Computed values

formula; system; method; remark; result
bare, unpassivated (101̄0) GaN; Ti atom (bonded to 4 Cl, and to 2 N of the surface) of intact adsorbed TiCl4, 1.01 nm⁻² coverage; r2SCAN+rVV10; partly dissociated, with a bond stretched by over 18%; "d_min(Ti–Cl) 2.55 Å; longest Ti–Cl bond length 2.62 Å; length of the Ti-N bond to the substrate 1.95 Å; height relative to the topmost heavy atom of the surface before adsorption 1.3 Å"
bare (100)-oriented germanium surface with asymmetric dimers in a primitive (2×2) pattern; Ti atom (bonded to 4 Cl, and to Ge of the surface) of intact adsorbed TiCl4, 0.78 nm⁻² coverage; r2SCAN+rVV10; -; "d_min(Ti–Cl) 2.18 Å; longest Ti–Cl bond length 2.42 Å; length of the Ti-Ge bond to the substrate 2.60 Å; height relative to the topmost heavy atom of the surface before adsorption 1.7 Å"